Rb₂NaSbCl₆ (Fm3̄m, #225) was studied in HSE06, where its theoretical bandgap equals 3.89 eV.

LiLuTe2 (P-421m) was studied in HSE06, where its theoretical bandgap equals 1.61 eV.

KAs₄O₆(N₃) (P6/mmm, #191) was studied in HSE06, where its theoretical bandgap equals 4.24 eV.

TlFeO₃ (P6₃/mmc, #194) was studied in HSE06, where its theoretical bandgap equals 1.79 eV.

Within r²SCAN, Sc₂VMoC₄ (P6̄m2, #187) is found to have a theoretical bandgap of 0.00 eV.

ThRu3Si2 (P6/mmm) was studied in r²SCAN, where its theoretical bandgap equals 0.00 eV.

Within r2SCANh, LiSrN (P4₂/mmc, #131) is found to have a theoretical bandgap of 1.18 eV.

Within HSE06, BiOsSe (P21/c) is found to have a theoretical bandgap of 1.23 eV.

Within r2SCAN+U, Na₃Co₂O₅ (P1̄, #2) is found to have a theoretical bandgap of 0.92 eV.

Zn₂SiS₄ (I4̄2m, #121) was studied in r²SCAN, where its theoretical bandgap equals 3.43 eV.

SrAuBi (P6₃mc, #186) was studied in r²SCAN, where its theoretical bandgap equals 0.00 eV.

Li4I2BrCl (I-4) was studied in r2SCAN+rVV10, where its theoretical bandgap equals 4.97 eV.